Q: What does DD-PBE0 on HSE06 geometries give for a N–Cl defect pair (N_{C}–Cl_{C}) in 4H-silicon carbide (4H polytype, charge -1, spin 1/2, on the hexagonal site of C and the hexagonal site of C, about C1 symmetry, nucleus: Cl with 2 Si at 2.14 to 2.43 Å, part of the defect, 2.43 Å from the atom with the most spin)?
A: The quadrupole coupling eQVzz/h of ³⁵Cl is -22.8 MHz and the net spin on the atom (in its Voronoi cell) is 0.020 electrons.

Task: estimate the HSE06 result for Cl on O's site next to La on Zr's site in monoclinic ZrO2 [P21/c] (charge -1, spin 1/2, on the O site with 3 Zr at a mean 2.09 Å, about C1 symmetry, nucleus: Cl with 2 Zr at 2.46 to 2.49 Å, 2 O at 2.60 to 2.67 Å and 1 La at 2.78 Å, part of the defect, 2.49 Å from the atom with the most spin) (remark: the sign means little, as η is near 1).
Answer: quadrupole coupling eQVzz/h of ³⁵Cl -12.0 MHz and field-gradient asymmetry η 0.98

Task: estimate the r2SCAN on HSE06 geometries result for Cl on O's site next to Y on Al's site in alpha-Al2O3 [R-3c] (charge 0, spin 1/2, about C1 symmetry, nucleus: Cl with 3 Al at 2.12 to 2.24 Å and 1 Y at 2.44 Å, part of the defect, 2.44 Å from the atom with the most spin) (remark: this charge is never the stable one).
Answer: quadrupole coupling eQVzz/h of ³⁵Cl 17.1 MHz and net spin on the atom (in its Voronoi cell) 0.084 electrons